| crystal | symmetry | system | theory | remark | result | experiment |
|---|---|---|---|---|---|---|
| AuPd | I4_1/amd | - | WC | - | Fermi-surface average of vF 3.026 10⁵ m/s | - |
| CuGaSnTe4 | I-4 | on the lattice of CuAlSnTe4 | DFT-r2SCAN | without LO-TO splitting | highest Γ-point phonon frequency 198 cm-1 | - |
| Nb3VMo4 | P4/mmm | - | DFT-PBEsol | - | lowest zone-centre optic mode frequency (negative when imaginary) 60.13 cm-1 | - |
| ScGaY2N4 | Cmmm | - | DFT-PBEsol | - | bulk modulus 174 GPa | - |
| Lu2ZrIn | P4/mmm | - | DFT-r2SCAN | - | theoretical density 9.089 g/cc; average nearest-neighbor distance ⟨dNN⟩ 3.226 Å; a-axis length 3.436 Å; length of lattice vector c 8.605 Å; ⟨d⟩ from the Lu site to its 12 NNs 3.309 Å | - |
| karrooite (magnesium dititanate) | Cmcm | - | rSCAN | - | calculated minimum direct band gap 3.308 eV | band gap = 3.4 eV (pseudobrookite) |
| Sr2BeN2 | I4/mmm | - | DFT-PBEsol | without LO-TO splitting | highest Γ-point phonon frequency 1190 cm-1 | - |
| Mo4Pt | R-3m | - | PET-MAD-S 1.6 (machine-learned potential) | - | formation energy from the elements 0.0 eV per atom | - |
| SrCaRh4Sn4 | Cmmm | +3% uniaxial strain along [001] | DFT-r2SCAN | - | N(E) within ~0.2 eV of EF 0.456 states/eV per atom; elastic strain energy 7.242 meV atom⁻¹; σ_uniaxial (tensile > 0) 2.788 GPa | - |
| Zn2SiO4 | I-42d | at 9 GPa | DFT-HSE06 | - | calculated minimum direct band gap 5.036 eV | Zn2SiO4 (willemite, R-3) at ambient pressure: band gap = 5.4 eV |
| Sr2HfZrO6 | I4/m | - | DFT-PBEsol | doubtful: the cell and its end members may not have kept one structure | ΔE_mix vs. I4/mcm SrHfO3 and I4/mcm SrZrO3 -0.030 meV atom⁻¹ | - |
| Li3AgBr4 | I-42m | - | DD-r²SCANH | - | calculated minimum direct band gap 6.290 eV | - |